Computed values

clean Cu(100), C atom (bonded to 3 H and N; one of 6 alike) of intact adsorbed HfCp(NMe2)3, coverage 0.99 per nm²
functional: r2SCAN on r2SCAN+rVV10 geometries
net Bader charge of the carbon atom in the ground state: 0.28 e
Bader charge of C with the core hole (hole charge included): -0.80 e
core-hole-induced increase in the adsorbate's Bader electron count (overestimates CT): 0.56
spread of the C 1s initial-state shifts across like atoms (highest minus lowest): 0.12 eV

non-crystalline Al$_{2}$O$_{3}$ with 7.2 surface OH per nm², reaction O-H* + WF6 → O-WF5* + HF (first ligand exchange), 1.11 nm² cell
functional: r2SCAN+rVV10
remark: one patch of a glass that a learned potential made; other bonds change too
Bader net atomic charge on the reacting H atom, transition state: 0.72 e
Bader net atomic charge on the reacting W atom, transition state: 3.39 e
Bader net atomic charge on the reacting F atom, transition state: -0.77 e

missing O atom with N added, near the boundary of amorphous HfO$_{2}$ on amorphous SiO$_{2}$, 1.5 Å into the amorphous SiO2 from interface 1
functional: HISS
remark: one site in one model; not checked against measurements
defect passivation energy, N$_{2}$ molecule reference, mid-gap Fermi level of amorphous HfO$_{2}$ (negative = energy released): 0.02 eV
passivation reaction energy with NH$_{3}$ as source and 3/2 H$_{2}$ as by-product, E$_{F}$ at mid-gap of amorphous HfO$_{2}$ (negative if exothermic): 1.24 eV

periclase (magnesia), Ga–Li complex (GaMg–LiMg), in its lowest form at each charge
functional: HSE06
remark: not checked against measurements
defect relaxation volume in charge state +1 at E$_{F}$ = E$_{VBM}$: -0.6 Å3
relaxation volume for q = +1, E$_{F}$ at the CBM: 9.7 Å3

polar orthorhombic (Pca21) Hf0.5Zr0.5O2 with Sr on 3.12% of the cation sites and compensating vacancies on 1.56% of the O sites, (001) film at +2% biaxial strain, one quasi-random Zr16Hf15SrO63 cell, uniform polarization reversal with the polar and spacer layers swapping roles
functional: PBEsol
remark: the same calculation in r2SCAN+rVV10 missed its lab check; real films switch at far lower fields
E$_{c}$,int from the path's maximum slope, forward direction: 17.2 MV/cm
backward intrinsic coercive field (maximum-slope estimate from the switching path): 12.7 MV/cm

SiN(CH3)2 adsorbed on Co/Si-terminated CoSi2(110)
functional: optB88-vdW//rev-vdW-DF2
remark: the same calculation in rev-vdW-DF2 missed its lab check
formation energy referenced to gas-phase CH$_{4}$, NH$_{3}$, SiH$_{4}$ and H$_{2}$: 0.51 eV

fluorinated wurtzite ZnO (10$\bar{1}$0) surface with an F coverage of 11.9 nm⁻², ligand transfer F* + SiCl2(CH3)2 → Cl* + SiFCl(CH3)2, which hands Cl to a top Zn atom (originally bonded to 4 F and 1 O), 1.34 nm² cell
functional: rev-vdW-DF2//r2SCAN+rVV10
remark: not checked against measurements; the surface is metastable, as it has a lower form
energy of the deepest minimum found relative to the separated reactants: -1.44 eV
reaction energy from the deepest bound state found to the separated products: 0.49 eV

nickel monosilicide (Pnma, No. 62), H-O pair, with H interstitial and O substituting off-center for Ni,, MnP type structure, 96-site supercell, 4.38 Å apart, sharing no host neighbours, H beside 3 Ni and 2 Si, O beside 3 Si
functional: r²SCAN
distance of the oxygen atom from its nominal lattice position: 1.15 Å

beta-silicon nitride (P6$_{3}$/m, No. 176), Fe substitutional on Si (FeSi), in its lowest form at each charge
functional: r²SCAN
remark: the spin is unsure; the supercell may bias an open shell's anisotropy; a doubtful electronic state; not checked against measurements
lowest eigenvalue of the elastic dipole tensor in charge state 0 (positive for lattice expansion): 4.2 eV
intermediate principal elastic dipole component, charge 0 (sign convention: positive = expansive): 10.0 eV
P$_{1}$ in the 0 charge state (elastic dipole principal values ordered P$_{1}$ ≥ P$_{2}$ ≥ P$_{3}$, positive for dilatation of the crystal): 10.2 eV

hexagonal lanthana, Al–H complex ($\mathrm{Al_{La}}$–$\mathrm{H_{i}}$), charge -1, Cs symmetry, local vibrational mode: the 4th highest of 7, mainly a stretch of O-Al
functional: r²SCAN
remark: its lab check passed, but had no case like this
¹⁶O → ¹⁸O isotope shift of the harmonic frequency for an O atom 1.78 Å from the defect Al atom: -12.0 cm⁻¹

gallium antimonide-I, H substitutional on Sb (HSb), neutral, H relaxed off the site, like an interstitial beside a vacancy, 1e20 defects/cm³
functional: r2SCAN + T-matrix and Boltzmann transport
remark: this method missed its lab check; rough, as an atom is too loosely held to be harmonic
lattice thermal conductivity κ$_{L}$ at 200 K: 10.9 W/(m K)
lattice thermal conductivity κ$_{L}$ at 400 K: 7.40 W/(m K)
lattice thermal conductivity κ$_{L}$ at 600 K: 5.74 W/(m K)

wet-etch step in which water, helped by H$_{3}$PO$_{4}$, breaks the Si-Si bond of SiHF-Si on an edge of a ten-atom silicon cluster terminated by H (cluster model of the (100) Si face), 3 further explicit waters, etchant at 1 mol/L, associative path
functional: r2SCAN-D4/SMD//B3LYP-D4
remark: this method missed its lab check
ΔG‡(25 °C, largest rise from reactants or any earlier minimum): 81.2 kJ/mol
lg(k/s⁻¹) per bond from Eyring theory at 25 °C and c(etchant) = 1 mol/L: -1.4